Cu(CH3) adsorbed on the Al/Cu-terminated (001) surface of η2-CuAl, indexed with b < c < a | rev-vdW-DF2 | minimum adsorbate–surface Cu–Al distance 2.47 Å | shortest Cu-Cu bond length at the adsorbate/surface interface 2.49 Å | minimum adsorbate–surface C–Al distance 2.14 Å | Cu–C bond distance in the adsorbate 2.10 Å | longest C–H bond in the adsorbed species 1.12 Å